First-principles data

Ni$_4$SiP$_7$ [#1] was studied in r2SCAN meta-GGA, where its volume per atom equals 14.8 A^3/atom.
PaGa [Cmcm] was studied in r2SCAN meta-GGA, where its volume per atom equals 22.7 A^3/atom.
Within r2SCAN meta-GGA, thorium platinum silicide (ThPtSi) [#186] is found to have a volume per atom of 21.3 A^3/atom.
Within r2SCAN meta-GGA, TcIr [Pmma] is found to have a volume per atom of 14.1 A^3/atom.
Within r2SCAN meta-GGA, rubidium graphite (RbC$_8$) [#47] is found to have a volume per atom of 13.4 A^3/atom.
calcium palladium germanide (Ca$_4$Pd$_6$Ge$_7$) [#229] was studied in r2SCAN meta-GGA, where its volume per atom equals 19.2 A^3/atom.
barium lead aluminum oxide (Ba$_2$Pb$_2$Al$_2$O$_7$) [#164] was studied in HSE06 hybrid DFT, where its volume per atom equals 16.9 A^3/atom.
lithium cobalt aluminum oxide (LiCo$_2$AlO$_4$) [#7] was studied in r²SCAN+U, where its volume per atom equals 11.0 A^3/atom.
SrPo$_6$Te$_2$ [#4] was studied in r2SCAN meta-GGA, where its volume per atom equals 38.5 A^3/atom.
Na$_3$SBr [#161] was studied in DFT (PBEsol), where its volume per atom equals 27.1 A^3/atom.
Within r2SCAN meta-GGA, CaMgNiAl3 [Cmcm] is found to have a volume per atom of 18.6 A^3/atom.
Y(CO3)Cl [P-6m2] was studied in r2SCAN meta-GGA, where its volume per atom equals 18.1 A^3/atom.